Calculated properties

* Ti4In3 intermetallic [I4/mmm, no. 139]: r²SCAN magnetic moment 0.0 μB/atom
* Sr2ZnMoO6 (strontium zinc molybdenum oxide) [I4/m, no. 87]: r²SCAN r2SCAN Boltzmann-transport lattice thermal conductivity κl along the best-conducting direction at room temperature 1.94 W m-1 K-1